alpha-cristobalite SiO₂ (101) surface, single silanol coverage 4.9 /nm², reaction O-SiMe2(NMe2)* + iPrOH → O-SiMe2(OiPr)* + HNMe2 (co-reactant's ligand exchange; following O-H* + SiMe2(NMe2)2 → O-SiMe2(NMe2)* + HNMe2; the grafted Si is bonded to one O of the surface), 1.63 nm² cell by r2SCAN+rVV10 → d(Si-O) of the new bond, product 1.66 Å, d(H-O) of the new bond, product 0.97 Å